DFT results

GaSb (110) on top of c-BN (110)
functional: r2SCAN+rVV10
separation work: 0.330 J/m2
closest atomic contact across the interface: 2.61 angstrom
interface dipole Δ: -1.06 eV

monoclinic ordered BeGeAs0.5P1.5 (space group C2)
functional: r2SCAN meta-GGA
ΔH_f: -0.31 eV per atom

Y dissolved in Cu
functional: r2SCAN meta-GGA
stacking-fault energy slope: -4.25 mJ/m² per at.%
γ_SF of the pure metal: 51.1 mJ/m²
volume change per dissolved impurity atom: 16.6 Å3

Al (100) on top of CuInTe2 (001), coincidence cell 2
functional: r2SCAN+rVV10
remark: this method failed a lab check: work of separation
separation work: 1.13 J/m2